{"formula": "O12 Sr1 W4", "sg": "Im-3m", "case": "neutral C in an interstitial position, 34-atom cell, from the pure elements", "xc": "vdW-DF2", "remark": "doubtful: it includes the strain energy of another functional's geometry", "formation energy [eV]": 7.82}
{"formula": "As2 Ba1 P1", "sg": "C2/m", "case": "(001) slab, 4.5 Å film", "xc": "HSE06 hybrid DFT", "E_vac − E_CBM [eV]": 1.81}
{"formula": "2H-WS2", "case": "Se at the S position, 1 in 16", "xc": "DFT-LDA", "calculated largest spacing between adjacent energy levels near the Fermi level [eV]": 0.937, "calculated highest occupied to lowest unoccupied eigenvalue gap [eV]": 0.937, "lab value": "undoped WS2 (2H, P63/mmc): band gap = 1.35 eV (single crystal, 300 K, indirect, optical absorption)"}
{"formula": "A15 Ti3Ir", "case": "Hf at the Ti position, 1 in 24", "xc": "DFT (PBEsol)", "density of electronic states g(E) within roughly 0.4 eV on either side of the Fermi level [states/eV per atom]": 1.294}